DFT results

With PET-OMat-S (machine-learned potential), we obtain for silver indium telluride (AgInTe2) in R3m a bulk modulus K of 33 GPa. Measurements on AgInTe2 (chalcopyrite, I-42d) find a bulk modulus of 29.6 GPa. Calculations on MnVSe4 in P2/m with r²SCAN+rVV10 yield an atomic volume of 20.8 Å³ per atom. Calculations on Sn5Si3 in P-43m with SOGGA yield an estimated Vickers hardness (empirical correlation) of 4.771 GPa, a polycrystalline P-wave velocity of 4.482 km/s, a transverse wave speed cT in a polycrystalline solid of 2.528 km/s and a θD^el of 274.2 K. With DFT (r2SCAN), we obtain for RbLiZrF6 in P312 a calculated VBM–CBM gap of 7.85 eV. With AM05+SOC, we obtain for Ba2SrNa in F-43m a heat of formation of 0.08 eV per atom. With AM05, we obtain for BaNi3Cu2 in P6/mmm a heat of formation of 0.10 eV per atom. Calculations on CdMgSSe in Cm with TM yield an electron effective mass m* of 0.19 m_0. Calculations on Ta2Sn2S7Se in P3m1 with rVV10 yield a N(E) within ~0.4 eV of EF of 0.349 states/eV per atom, an isotropic shear modulus μ (Hill approximation) of 23.99 GPa, an isotropic Young's modulus in the Voigt–Reuss–Hill (VRH) scheme of 60.27 GPa, a C11 of 129.5 GPa, a C12 of 36.07 GPa and a C13 of 14.77 GPa.